{"formula": "baddeleyite-type hafnium oxide", "case": "point defect Moᵢ, charge +1, spin 1/2, about C1 symmetry, nucleus: O with 4 Hf at 2.14 to 2.36 Å, 2.82 Å from the atom with the most spin", "xc": "DFT-HSE06", "principal component of A(¹⁷O) with the smallest absolute value [MHz]": -19.9, "¹⁷O A-tensor eigenvalue of intermediate magnitude [MHz]": -19.9, "largest-magnitude principal value of the ¹⁷O hyperfine tensor [MHz]": -37.4, "core-polarization contribution to the ¹⁷O isotropic hyperfine coupling constant [MHz]": 4.33}
{"formula": "α-quartz SiO2", "sg": "P3221", "case": "Hf on Si's site next to interstitial H, charge 0, spin 1/2, about C1 symmetry, nucleus: O with 1 Si at 1.60 Å and 1 Hf at 1.93 Å, 2.43 Å from the atom with the most spin", "xc": "DFT-HSE06", "remark": "this charge is never the stable one", "principal component of A(¹⁷O) with the smallest absolute value [MHz]": -2.50, "¹⁷O A-tensor eigenvalue of intermediate magnitude [MHz]": -2.69, "largest-magnitude principal value of the ¹⁷O hyperfine tensor [MHz]": -23.5, "core-polarization contribution to the ¹⁷O isotropic hyperfine coupling constant [MHz]": 5.47}
{"formula": "monoclinic IGZO", "sg": "P2/m, no. 10", "case": "W(In)-V(In) complex, Ga and Zn ordered in rows, charge +2, spin 1, on the In site with 6 O at a mean 2.19 Å and the In site with 6 O at a mean 2.19 Å, about C2 symmetry, nucleus: O with 2 Ga at 1.90 Å and 1 Zn at 1.99 Å, 2.85 Å from the atom with the most spin, mean of 2 alike", "xc": "DFT-HSE06", "principal component of A(¹⁷O) with the smallest absolute value [MHz]": 0.48, "¹⁷O A-tensor eigenvalue of intermediate magnitude [MHz]": 0.52, "largest-magnitude principal value of the ¹⁷O hyperfine tensor [MHz]": -6.68, "core-polarization contribution to the ¹⁷O isotropic hyperfine coupling constant [MHz]": 1.87}
{"formula": "antiferrodistortive strontium titanate", "case": "V(O)-V(Sr) complex, charge +1, spin 1/2, on the O site with 4 Sr and 2 Ti at a mean 2.49 Å, about C1 symmetry, nucleus: O with 2 Ti at 1.93 to 2.30 Å and 3 Sr at 2.58 to 2.94 Å, with the most spin, mean of 2 alike", "xc": "DFT-HSE06", "remark": "this charge is never the stable one; some of the distortion may be the host's own", "principal component of A(¹⁷O) with the smallest absolute value [MHz]": 27.4, "¹⁷O A-tensor eigenvalue of intermediate magnitude [MHz]": 29.3, "largest-magnitude principal value of the ¹⁷O hyperfine tensor [MHz]": -200, "core-polarization contribution to the ¹⁷O isotropic hyperfine coupling constant [MHz]": 66.8}
{"formula": "wurtzite ZnO", "sg": "P63mc", "case": "Au on Zn's site, charge 0, spin 1/2, about Cs symmetry, nucleus: O with 4 Zn at 1.97 to 2.00 Å, 5.31 Å from the atom with the most spin", "xc": "DFT-HSE06", "remark": "rough, as it's sensitive to the k-mesh", "principal component of A(¹⁷O) with the smallest absolute value [MHz]": -1.99, "¹⁷O A-tensor eigenvalue of intermediate magnitude [MHz]": -1.99, "largest-magnitude principal value of the ¹⁷O hyperfine tensor [MHz]": -6.07, "core-polarization contribution to the ¹⁷O isotropic hyperfine coupling constant [MHz]": 1.05}
{"formula": "α-Al2O3", "sg": "R-3c", "case": "C on Al's site, charge 0, spin 1/2, about C3 symmetry, nucleus: O with 3 Al at 1.76 to 1.86 Å, 2.63 Å from the atom with the most spin, mean of 3 alike", "xc": "DFT-HSE06", "principal component of A(¹⁷O) with the smallest absolute value [MHz]": -3.04, "¹⁷O A-tensor eigenvalue of intermediate magnitude [MHz]": -3.07, "largest-magnitude principal value of the ¹⁷O hyperfine tensor [MHz]": -10.0, "core-polarization contribution to the ¹⁷O isotropic hyperfine coupling constant [MHz]": 1.37}
{"formula": "monoclinic zirconia", "case": "point defect Zrᵢ, charge -1, spin 1/2, about C1 symmetry, nucleus: O with 4 Zr at 2.10 to 2.30 Å, 2.21 Å from the atom with the most spin", "xc": "DFT-HSE06", "principal component of A(¹⁷O) with the smallest absolute value [MHz]": -7.59, "¹⁷O A-tensor eigenvalue of intermediate magnitude [MHz]": -7.91, "largest-magnitude principal value of the ¹⁷O hyperfine tensor [MHz]": -18.8, "core-polarization contribution to the ¹⁷O isotropic hyperfine coupling constant [MHz]": 2.25}
{"formula": "β-gallium oxide", "case": "point defect Cu(Ga), charge -1, spin 1/2, on the Ga site with 6 O at a mean 2.00 Å, about C1 symmetry, nucleus: O with 3 Ga at 1.84 to 2.02 Å and 1 Cu at 2.21 Å, 2.21 Å from the atom with the most spin", "xc": "DFT-HSE06", "principal component of A(¹⁷O) with the smallest absolute value [MHz]": -6.94, "¹⁷O A-tensor eigenvalue of intermediate magnitude [MHz]": -7.00, "largest-magnitude principal value of the ¹⁷O hyperfine tensor [MHz]": -19.5, "core-polarization contribution to the ¹⁷O isotropic hyperfine coupling constant [MHz]": 2.83}
{"formula": "bixbyite indium oxide", "case": "N(O)-Si(In) complex, charge +3, spin 1/2, on the In site with 6 O at a mean 2.19 Å, about C1 symmetry, nucleus: O with 1 Si at 1.82 Å and 3 In at 2.20 to 2.33 Å, 2.7 Å from the atom with the most spin", "xc": "DFT-HSE06", "principal component of A(¹⁷O) with the smallest absolute value [MHz]": -6.46, "¹⁷O A-tensor eigenvalue of intermediate magnitude [MHz]": -6.54, "largest-magnitude principal value of the ¹⁷O hyperfine tensor [MHz]": -19.6, "core-polarization contribution to the ¹⁷O isotropic hyperfine coupling constant [MHz]": 3.36}
{"formula": "rutile titanium dioxide", "case": "point defect Cu(Ti), charge 0, spin 3/2, about C1 symmetry, nucleus: O with 3 Ti at 1.91 to 2.00 Å, 3.54 Å from the atom with the most spin, mean of 2 alike", "xc": "DFT-HSE06", "remark": "a lower, rearranged state exists", "principal component of A(¹⁷O) with the smallest absolute value [MHz]": -0.27, "¹⁷O A-tensor eigenvalue of intermediate magnitude [MHz]": -0.57, "largest-magnitude principal value of the ¹⁷O hyperfine tensor [MHz]": -5.26, "core-polarization contribution to the ¹⁷O isotropic hyperfine coupling constant [MHz]": 1.34}
{"formula": "HfZrO4", "sg": "Pc", "case": "La on Zr's site, polar orthorhombic phase, Hf and Zr in alternate (001) planes, charge 0, spin 1/2, about C1 symmetry, nucleus: O with 1 O at 2.08 Å, 2 Hf at 2.19 to 2.34 Å and 2 Zr at 2.21 to 2.27 Å, 2.08 Å from the atom with the most spin", "xc": "DFT-HSE06", "remark": "a lower, rearranged state exists", "principal component of A(¹⁷O) with the smallest absolute value [MHz]": -7.94, "¹⁷O A-tensor eigenvalue of intermediate magnitude [MHz]": -8.43, "largest-magnitude principal value of the ¹⁷O hyperfine tensor [MHz]": -204, "core-polarization contribution to the ¹⁷O isotropic hyperfine coupling constant [MHz]": 56.0}
{"formula": "zircon-type hafnium silicate", "case": "V(Hf)-Hᵢ complex, charge 0, spin 1/2, about C1 symmetry, nucleus: O with 1 Si at 1.63 Å and 2 Hf at 2.11 to 2.29 Å, 2.82 Å from the atom with the most spin", "xc": "DFT-HSE06", "remark": "this charge is never the stable one", "principal component of A(¹⁷O) with the smallest absolute value [MHz]": -0.01, "¹⁷O A-tensor eigenvalue of intermediate magnitude [MHz]": -0.11, "largest-magnitude principal value of the ¹⁷O hyperfine tensor [MHz]": -12.7, "core-polarization contribution to the ¹⁷O isotropic hyperfine coupling constant [MHz]": 3.21}